crystal; space group; functional; result
monoclinic Zn3V2Y4C3; C2/c; r2SCAN meta-GGA; "mean Bader basin volume (Y) 15.5 Å³; mean Bader basin volume (V) 11.2 Å³; mean Bader basin volume (Zn) 23.9 Å³; mean Bader basin volume (C) 16.0 Å³"
hexagonal Rh6SrSi3As; P-6m2; r2SCAN meta-GGA; "mean Bader basin volume (Sr) 15.8 Å³; mean Bader basin volume (Rh) 16.7 Å³; mean Bader basin volume (Si) 12.2 Å³; mean Bader basin volume (As) 12.7 Å³"